Calculated properties

We ran r2SCAN+rVV10 on the reaction N-H* + SiMe2(nOct)(NMe2) → N-SiMe2(nOct)* + HNMe2 (SiMe2(nOct)(NMe2) = (dimethylamino)dimethyl(octyl)silane) on a-Si3N4 surface bearing 4.3 NH2 groups and 4.3 NH groups per nm² (slab cell with a surface area of 2.33 nm²) (remark: one patch of a glass that a learned potential made; the slab has a lower form) and found that its Bader charge of the reacting H atom at the transition state is 0.48 e and its Bader charge of the reacting Si atom at the transition state is 2.94 e. When the reaction O-H* + Hf(OtBu)4 → O-Hf(OtBu)3* + tBuOH (Hf(OtBu)4 = tetrakis(tert-butoxo)hafnium) at a full inhibitor layer of (dimethylamino)trimethylsilane (bound by SiMe3(NMe2) + H* → SiC3H9* + C2H7N; 2.8 per nm²), less one molecule per cell, on amorphous SiO2 with 4.1 OH per nm² (1.45 nm² cell) is calculated with r2SCAN+rVV10 (remark: one patch of a glass that a learned potential made; the slab has a lower form), the Bader charge of the reacting H atom at the transition state is 0.65 e and the Bader charge of the reacting Hf atom at the transition state is 2.66 e.